Simulation summary

transition-state theory on rev-vdW-DF2//r²SCAN+rVV10 predicts that 1,2,4-triazole adsorbed on methylated amorphous SiO2 (a model of SiOCH), with 2.8 Si-CH3 and 1.4 OH per nm² (1.45 nm² cell, gas at 10 Pa) (remark: not checked against measurements; one patch of a glass that a learned potential made; the slab may have a lower form) has a log10 of the equilibrium fractional coverage by the intact molecule at 250 °C, ignoring reactions of -4.6.